## carbon on the silicon site near the SiO2/Si3N4 interface, at a depth of 1.8 Å in amorphous SiO2 from interface 2, with 1 N and 3 O nearest neighbors
r2SCAN results
remark: one site in one model; shallow levels aren't counted; includes a wider rearrangement of the stack; its depth differs with its charge
q(EF = E_VBM), a-Si3N4: 0.00 e
defect charge state with the Fermi level at the conduction band edge of amorphous Si3N4: -2 e

## N vacancy in the vicinity of the a-Si3N4/a-Al2O3 interface, distance to interface 2 = 3.1 Å, in a-Si3N4, Si coordination number 3
HISS results
remark: one site in one model; shallow levels aren't counted
q(EF = E_VBM), a-Si3N4: 3 e
defect charge state with the Fermi level at the conduction band edge of amorphous Si3N4: -1 e